Formula, Symmetry, System, Method, Remark, Result
amorphous In-Ga oxide (In:Ga = 1:5), -, "O atom (neighbours Ga at 1.88 Å (which has 4 O), Ga at 1.98 Å (5 O), Ga at 2.18 Å (5 O)), defect-free, quenched sample 4, 1 eV broadening, energy scale calibrated to ZnO's measured peak", r2SCAN with half a core hole, such values missed their lab check; a learned potential made the glass, "rising-edge energy at 0.25 Mb in the O K-edge absorption spectrum 532.38 eV; E_centroid (O K-edge XAS, 528–548 eV) 538.60 eV; energy of the 1st of 2 peaks in the oxygen K-edge X-ray absorption spectrum 535.3 eV; photon energy of O K-edge absorption peak 2 of 2 539.7 eV"
a-Ga-Zn-O (cation ratio Ga:Zn = 1:2), -, "Ga atom (bonded to 4 O; 3.14 Å from the defect) at an O vacancy holding one H (charge -1; as H on metal; the missing O was bonded to 1 Ga and 2 Zn; nearest metals Zn at 1.4 Å, Ga at 1.6 Å, Zn at 2.3 Å, Zn at 3.2 Å and Zn at 3.3 Å)", r2SCAN meta-GGA, "not checked against measurements; a learned potential made the glass; metals trap two of the electrons, and in HSE06 such forms are almost never as stable as charge +1; without the cell's charged background, about 0.2 eV higher per unit of positive charge; with the core hole its sign may differ", "Ga 1s binding energy shift without final-state effects, relative to the Ga average in the defect-free film 0.10 eV; Ga 1s binding energy shift in the initial-state approximation, relative to the same atom without the defect 0.40 eV"
a-InGaZnO4 (cooling rate 270 K/ps), -, "random O atom, defect-free", r2SCAN with a full core hole, such values missed their lab check; a learned potential made the glass, "O K-edge NEXAFS centroid variability between sites (1 SD, n = 64) 0.24 eV; mean O K-edge absorption centroid energy of the 3 O atoms bonded to 2 Ga and 1 Zn (window 528–548 eV, broadening 1 eV, energy scale calibrated to the measured peak of ZnO) 538.62 eV; spectral center of mass of the oxygen K-edge XAS within 528–548 eV, after 1 eV broadening and alignment to the measured ZnO peak, mean over the 4 oxygen sites 3-fold coordinated by gallium 538.73 eV; mean O K-edge absorption centroid energy of the 8 O atoms bonded to 2 In and 1 Ga (window 528–548 eV, broadening 1 eV, energy scale calibrated to the measured peak of ZnO) 538.43 eV; spectral center of mass of the oxygen K-edge XAS within 528–548 eV, after 1 eV broadening and alignment to the measured ZnO peak, mean over the 3 oxygen sites whose bonded neighbors are 2 indium, 1 gallium and 1 zinc 538.34 eV; mean O K-edge absorption centroid energy of the 3 O atoms bonded to 2 In and 2 Zn (window 528–548 eV, broadening 1 eV, energy scale calibrated to the measured peak of ZnO) 538.34 eV"
Al7BN8, "Cm, #8", "niobium on the aluminum site (Nb_Al), an ordered alloy, on the 4b site with 4 N neighbours at a mean 1.90 Å", DD-RSH-CAM, less sure for a partly filled d or f shell, E(2+/+) - E_VBM 3.43 eV; E_CBM - E(2+/+) 2.47 eV; E(+/0) - E_VBM 3.93 eV; E_CBM - E(+/0) 1.97 eV; E(0/-) - E_VBM 4.82 eV; E_CBM - E(0/-) 1.08 eV
amorphous SiO2 with 4.1 OH per nm², -, "band of the Si-O stretch of OH bonded to Si (mixed with the motion of the slab's own bonds; the lower in wavenumber of 2 such; 4 modes per cell) at the reacting site before the step O-H* + SiMe3(OEt) → O-SiMe2(OEt)* + CH4, 1.5 nm² cell", rev-vdW-DF2, "one small patch, and a learned potential made the glass", mean bond distance of the stretching bonds 1.635 Å
amorphous In-Ga-Zn oxide (In:Ga:Zn = 2:1:3), -, "Zn atom (bonded to 3 O; to 4 O without the defect; 1.98 Å from the defect) at an O vacancy holding one H (charge -1; as H on metal; the missing O was bonded to 1 In and 3 Zn; nearest metals In at 1.6 Å, Zn at 2.0 Å, Zn at 2.0 Å, Zn at 2.2 Å and Zn at 3.1 Å)", r2SCAN meta-GGA, "not checked against measurements; a learned potential made the glass; it may ionize in a larger cell; metals trap two of the electrons, and in HSE06 such forms are almost never as stable as charge +1; without the cell's charged background, about 0.2 eV higher per unit of positive charge; with the core hole its sign may differ", "Zn 1s binding energy shift without final-state effects, relative to the Zn average in the defect-free film 0.29 eV; Zn 1s binding energy shift in the initial-state approximation, relative to the same atom without the defect 0.71 eV"
Hf0.5Zr0.5O2 in the tetragonal P42/nmc structure with Sc replacing 6.25% of the cations and Cl replacing 3.12% of the anions, -, "stress-free, one quasi-random Hf15Zr15Sc2O62Cl2 cell", HSE06 hybrid DFT, "the same calculation in r2SCAN+rVV10 missed its lab check; the tetragonal cell is distorted, and is tetragonal only on average", mean static relative permittivity at constant strain 30.6; smallest principal value of ε_r^S (static) 19.6; intermediate principal static dielectric constant at constant strain 34.6; maximum principal value of the clamped static dielectric tensor (constant strain) 37.7
a shorted capacitor of polar (Pca21) Hf0.5Zr0.5O2 (111) between Ru(0001) electrodes, -, "6 cation planes thick, ordered alloy, hcp Ru strained to fit the film, abrupt single-domain model, polarization counted from cubic fluorite, with Sn in place of all the outermost cations at its top interface", PBEsol on r2SCAN+rVV10 geometries, not checked against measurements, "interface-averaged electron Schottky barrier in the up-polarized state minus that in the down-polarized state -0.26 eV; energy asymmetry between the polar states, E(P_up) − E(P_down) -0.39 J/m2"
water-induced Si–O bond scission of Si(OH)3-OH in aqueous medium, -, "4 further explicit waters, in pure water, associative path", LC-ωPBE-D3(BJ)/SMD//B3LYP-D4, this method missed its lab check, "G(reactant complex) − G(separated reactants) at 25 °C 18.1 kJ mol⁻¹; free-energy difference at 25 °C (first intermediate, an adduct, minus separated reactants) 86.6 kJ mol⁻¹; ΔG of the second intermediate vs. separated reactants (adduct, 25 °C) 60.6 kJ mol⁻¹; ΔG(TS3, Si–O cleavage) vs. separated reactants at 25 °C 67.3 kJ mol⁻¹; Gibbs free energy of the product complex relative to the separated reactants at 25 °C 14.2 kJ mol⁻¹"
CoSi2, "Fm-3m, #225", "randomly distributed Pd_Co substitutional defects, 12.1 per 100 lattice sites, or 36% of the Co sites", r2SCAN on PBEsol geometries, -, "electronic density of states at the Fermi energy, N(E_F) 0.25 states/(eV atom)"
"4H-SiC (11-20), clean", -, "surface C atom (bonded to C and 3 Si; 0.1 Å above the adsorbate-free surface's top heavy atom) beside adsorbed atomic O, coverage 0.93 per nm²", r2SCAN ΔSCF on r2SCAN+rVV10 geometries, a bond of the surface opens, "C 1s core ionization energy (relative to the vacuum level of the surface with no adsorbate, calibrated using one experimental peak) 289.51 eV; C 1s relative binding energy (substrate line set to zero) 1.70 eV; C 1s CLS in the initial-state approximation, relative to the substrate peak 1.87 eV; C 1s core-level shift from the substrate line (final-state part only) -0.17 eV"
polar Pca2₁ ZrO2 with cation-site fractions of 3.12% Ga and 3.12% V, -, "stress-free, one quasi-random Zr30GaVO64 cell, uniform polarization reversal with oxygen crossing the cation planes, through Pbcm", r2SCAN+rVV10, this method missed its lab check; real films switch at far lower fields, "intrinsic coercive field from the maximum slope of the switching path, forward 11.8 MV/cm; intrinsic switching field from the maximum slope of the energy path, backward 12.2 MV/cm"
one HF molecule on free-standing monolayer h-BN with a triangular 16-atom hole (ten B and six N) whose 12 rim atoms are replaced by O, -, "the relaxed defect's two sides differ, and one is called the upper", HSE06-D3(BJ) on r2SCAN+rVV10 geometries, "r2SCAN+rVV10 missed its lab check on the few such cases measured; partly strain, at r2SCAN+rVV10's lattice constant; only a gas that has settled in a well meets a barrier", permeation transition-state energy relative to the gas phase -0.255 eV
Co, "P6_3/mmc, #194", "under a constant hydrostatic pressure of 8 GPa, in shear on (0001) along [1-100], other stresses relaxed, stress and strain counted from the hydrostatic state", r2SCAN meta-GGA, -, Cauchy shear stress τ under 1.4% shear deformation 1.50 GPa; Cauchy shear stress τ under 2.4% shear deformation 1.94 GPa; Cauchy shear stress τ under 3.5% shear deformation 2.60 GPa; Cauchy shear stress τ under 5.2% shear deformation 3.56 GPa; Cauchy shear stress τ under 6.1% shear deformation 3.93 GPa; Cauchy shear stress τ under 7% shear deformation 4.23 GPa
H-passivated Si0.5Ge0.5(100)-2×1 (one H on every dimer atom) after an uptake of 2.4 HF/nm², -, "recoil ejection of H from the surface, kick along the outward normal to the H atom, which has 1 H-Ge bond to the surface and lies 1.66 Å below the highest atom, 1.22 nm² cell at 0 K", r2SCAN molecular dynamics, not checked against measurements, minimum recoil kinetic energy needed to escape the surface 3.26 eV; E_th(recoil)/E_removal(frozen atoms) 1.02
galena (PbS), Fm-3m, Ru on Pb's site, r2SCAN+rVV10, -, nearest-neighbor Ru-S distance (charge state 0) 2.46 Å; off-centre displacement of the Ru atom at charge 0 0.01 Å